Within HSE06, Y2Ag2ZrTiS8 [C2/m] is found to have a volume per atom of 22.9 Å³ per atom. Within Stillinger-Weber (force field), ordered Zn<sub>0.125</sub>Hg<sub>0.875</sub>Se<sub>0.25</sub>Te<sub>0.5</sub>S<sub>0.25</sub> [P1, no. 1] is found to have a bulk modulus B of 51 GPa.